Computed values

amorphous In-Ga mixed oxide with a molar In-to-Ga ratio of 1:2, O atom (neighbours Ga at 1.96 Å (which has 5 O), Ga at 1.98 Å (5 O), In at 2.23 Å (5 O), In at 2.29 Å (5 O); 3.21 Å from the defect) at interstitial H (charge -1; as H on metal; nearest metals Ga at 1.8 Å, In at 2.1 Å, In at 2.4 Å, In at 3.3 Å and Ga at 3.5 Å)
functional: HSE06 ΔSCF on r²SCAN geometries
remark: not checked against measurements; a learned potential made the glass; usually not the lowest form at this charge; includes a lasting rearrangement of the glass; without the cell's charged background, about 0.2 eV higher per unit of positive charge
O 1s XPS binding energy shift vs. the mean over O atoms in the defect-free film: -0.70 eV

hydroxyl-terminated α-Al$_{2}$O$_{3}$(0001) at a bridging OH coverage of 15.3 nm⁻², O atom (in a molecule with no bond to the surface; bonded to C and Si; one of 3 alike) of intact adsorbed (3-aminopropyl)triethoxysilane, surface coverage 0.73 nm⁻²
functional: HSE06 ΔSCF on r²SCAN+rVV10 geometries
remark: not checked against measurements
core-level O 1s binding-energy shift (relative to O bonded to C and Si in gaseous APTES): -0.11 eV

amorphous In$_{3}$GaZn$_{2}$O$_{8}$ capped with amorphous Al$_{2}$O$_{3}$, O atom (bonded to 1 H at 0.97 Å, 1 Al at 2.08 Å, 1 Zn at 2.08 Å and 1 Ga at 2.12 Å; bonded to the added H; 0.6 Å into the amorphous In3GaZn2O8 from the interface) at Ti on In's site with added H (charge +2; 1.9 Å into the amorphous In3GaZn2O8 from the interface) in a stack
functional: r²SCAN ΔSCF on HSE06 geometries
remark: atoms' shifts narrowly missed their lab check; one small model of the interface
O 1s chemical shift from the average binding energy in the bulk-like region of the amorphous In$_{3}$GaZn$_{2}$O$_{8}$ in the absence of the defect: 2.47 eV

amorphous In-Ga-Zn oxide (In:Ga:Zn = 2:3:1), O atom (neighbours Ga at 1.90 Å (which has 3 O), In at 2.15 Å (6 O), In at 2.20 Å (5 O); 3.25 Å from the defect) at an O vacancy (charge 0; the missing O was bonded to 2 Ga and 1 Zn; nearest metals Ga at 1.6 Å, Ga at 1.7 Å, Zn at 2.7 Å, Ga at 3.4 Å and Zn at 3.5 Å)
functional: HSE06 ΔSCF on r²SCAN geometries
remark: not checked against measurements; a learned potential made the glass
O 1s XPS binding energy shift vs. the mean over O atoms in the defect-free film: -0.71 eV

clean TiN(100), O atom (in C6H5CoO; bonded to C, and to Ti of the surface) of the adsorbed product of the step CoCp(CO)2 → Co(C5H5)(CO)* + CO*, surface coverage 0.86 nm⁻²
functional: PBEsol ΔSCF on r²SCAN+rVV10 geometries
remark: not checked against measurements; the product may have lower forms
ΔE$_{B}$(O 1s) + Φ(adsorbate-free surface), relative to gaseous (C5H5)Co(CO)2, O bonded to C: -3.93 eV

amorphous Ta2O5 with 4.7 OH per nm², O atom (in C8H20N2OTa; bonded to H and Ta) of the adsorbed product of the step O-Ta(NtBu)(NEt2)2* + H2O → O-Ta(NtBu)(NEt2)(OH)* + HNEt2 (earlier: Ta(NtBu)(NEt2)3 binds at O-H and loses NEt2 as HNEt2), coverage 0.79 per nm²
functional: r²SCAN ΔSCF on r²SCAN+rVV10 geometries
remark: not checked against measurements; one small patch, and a learned potential made the glass; the surface is metastable, as it has a lower form; the product may have lower forms
O 1s core-level shift with respect to O bound to 2 H atoms in gaseous H$_{2}$O: -2.95 eV
initial-state contribution to the O 1s core-level shift relative to O bonded to 2 H in gas-phase H$_{2}$O: 0.05 eV
O 1s core-level shift minus its initial-state part, relative to O bonded to 2 H in gas-phase H$_{2}$O: -3.00 eV

cubic In$_{2}$O$_{3}$, oxygen–molybdenum complex (O$_{i}$–Mo$_{In}$), charge +1, on the In site with 6 O at 2.13 to 2.23 Å, atom: O with 1 Mo at 1.92 Å and 3 In at 2.27 to 2.38 Å, 1.9 Å from the defect
functional: r²SCAN ΔSCF
remark: such values missed their lab check
E$_{B}$(O 1s) − E$_{B}$(O 1s, perfect crystal): 0.88 eV
initial-state term of ΔE$_{B}$(O 1s) (defective minus perfect crystal): 1.11 eV
final-state contribution to the O 1s core-level shift relative to the perfect crystal: -0.23 eV

amorphous In-Ga mixed oxide with a molar In-to-Ga ratio of 1:5, O atom (of a hydroxyl; neighbours Ga at 1.87 Å (which has 4 O), Ga at 1.99 Å (5 O); H at 0.969 Å; 0.97 Å from the defect) at interstitial H (charge +1; as a hydroxyl; nearest metals Ga at 2.4 Å, Ga at 2.5 Å, Ga at 2.6 Å, Ga at 3.0 Å and Ga at 3.4 Å)
functional: LAK ΔSCF on r²SCAN geometries
remark: a learned potential made the glass; without the cell's charged background, about 0.2 eV higher per unit of positive charge
O 1s XPS binding energy shift vs. the mean over O atoms in the defect-free film: 1.96 eV